Calculated properties

Compound; Symmetry; System; Method; (2+/0) transition level above the valence band [eV]
ZnGaInO4; P2/m, no. 10; (V_O–Al_Ga) defect complex, alloy in an ordered configuration; DFT (r2SCAN); 1.50